Simulation summary

r²SCAN run on Si at the Σ11 (332)[1-10] symmetric tilt grain boundary in bcc W, on the most open W site of the GB, 1 solute/0.94 nm² (remark: this method missed its lab check) finished: ΔE_seg (bulk W substitutional reference, negative = exothermic segregation) = -0.51 eV